WMoSSe3 (P2_1/m), freestanding sheet, 2 layers thick | HSE06+D3 | electron affinity χ 3.50 eV
NbSe2ICl (P-1) | r²SCAN+D3(BJ) | lattice constant a 6.613 angstrom | b-axis length 6.783 angstrom | unit-cell edge length c 7.324 angstrom
Ba2MgSeO6 (Fm-3m), neutral H interstitial, 40-atom cell, from the pure elements | DFT (PBEsol) | defect formation energy 0.23 eV
B1 lead(II) selenide, Pt_Pb defect, substituted fraction x = 1/16 | DFT (PBEsol) (remark: doubtful) | net spin magnetic moment per cell 0.408 μ_B | largest local magnetic moment (spin contribution) 0.101 μ_B